First-principles data

Crystal & Case & Functional & Remark & Result \\
\hline
amorphous In-Zn mixed oxide with a molar In-to-Zn ratio of 1:1 & O atom (bonded to 2 In and 2 Zn; 2.94 Å from the defect) at an O vacancy (charge 0; the missing O was bonded to 2 In and 3 Zn; nearest metals Zn at 1.7 Å, In at 2.0 Å, Zn at 2.2 Å, Zn at 2.6 Å and In at 2.6 Å) & HSE06 on r²SCAN geometries & such values missed their lab check; a learned potential made the glass & ¹⁷O quadrupolar coupling constant C_Q -4.09 MHz \\
polar orthorhombic (Pca21) Hf0.5Zr0.5O2 with Y on 6.25% of the cation sites and Ta on 6.25% of the cation sites & stress-free, one quasi-random Hf14Zr14Y2Ta2O64 cell & r²SCAN & not checked against measurements & average high-frequency dielectric constant ε$_{∞}$ 4.88 \\